Simulation summary

Au₂Ga₂SeTe₃ (space group Fmm2), at the lattice parameters of In₂Ga₂SeTe₃; PBE; mean nearest-neighbour (NN) spacing 2.603 Å; mean Au-site bond distance (CN = 10) 3.458 Å